1. Cs2MgSiTe4 (I-42m): hybrid DFT (HSE06) calculated energy gap 2.4 eV
2. LuScTa2O8 (I-4m2): mBJ calculated energy gap 5.0 eV
3. HfAu3S4 (P-43m): PBEsol+SOC calculated energy gap 0.0 eV
4. In2MnZnF6 (Fm-3m), biaxially strained by -1% in the (110) plane: DFT (r2SCAN) calculated energy gap 2.4 eV